Compound	Space group	Case	Method	Remark	DOS near E_F (about ±0.2 eV) [states/eV per atom]	Spin polarisation of the electronic states near the Fermi level [%]	Maximum spin magnetic moment on a single atom [μ_B]
UFe2CSi	Cmcm	-	r²SCAN	doubtful	0.785	46.82	1.665
Fe3Co2	P4/mmm	(110) slab, d_slab = 7.9 Å	r²SCAN	-	0.514	-50.85	3.144